DFT results

gas-phase DEA reaction IrO2H + e⁻ → IrO2⁻ + H; ωB97M-V//ωB97X-D3(BJ) (remark: not checked against measurements); thermodynamic threshold energy at 0 K: -0.10 eV
the gas-phase dissociative ionization e⁻ + ZrCpCl2 → ZrCl2⁺ + Cp + 2 e⁻; ωB97M-V//ωB97X-D3(BJ) (remark: not checked against measurements); thermodynamic threshold energy at 0 K: 12.00 eV
electron-induced cleavage of a free GeH2(OH2) molecule into neutral GeH2, the H2O⁺ fragment ion and 2 outgoing electrons; ωB97M-V//ωB97X-D3(BJ) (remark: not checked against measurements); thermodynamic threshold energy at 0 K: 12.96 eV
gas-phase dissociative electron attachment e⁻ + Me2O → CH2OMe⁻ (rearranged) + H, parent molecule: dimethyl ether; CCSD(T)//ωB97X-D3(BJ) (remark: not checked against measurements); thermodynamic threshold energy at 0 K: 2.26 eV
the gas-phase ion-pair formation e⁻ + BCl2(acac) → BCl(acac)⁺ + Cl⁻ + e⁻, acac: acetylacetonato; r2SCAN-D4//ωB97X-D3(BJ) (remark: not checked against measurements); thermodynamic threshold energy at 0 K: 5.93 eV
the gas-phase dissociative electron attachment e⁻ + InMe(OiPr) → In(OiPr)⁻ + CH3; ωB97M-V//ωB97X-D3(BJ) (remark: not checked against measurements); thermodynamic threshold energy at 0 K: 0.49 eV
dissociative ionization of gaseous ReI by electron impact to form Re⁺ + I + 2 e⁻; CCSD(T)//ωB97X-D3(BJ) (remark: not checked against measurements; includes a large, rough spin-orbit shift; a ground state's spin is unsure); thermodynamic threshold energy at 0 K: 9.60 eV
gas-phase dissociative ionization e⁻ + GeHMe2Cl → GeMe2Cl + H⁺ + 2 e⁻; r2SCAN-D4//ωB97X-D3(BJ) (remark: not checked against measurements); thermodynamic threshold energy at 0 K: 17.00 eV